First-principles data

compound; symmetry; system; functional; remark; σn (direct multiphonon, 300 K, q = -1) [cm²]
monoclinic HfO2; P21/c, #14; interstitial O (O_i), net magnetization 1 μB (q = -1), 0 μB (q = -2); HISS + one-dimensional multiphonon theory with HSE06 coupling; "one charge is never the lowest (negative U); such values missed their lab check badly, and real capture can be far faster"; 3e-22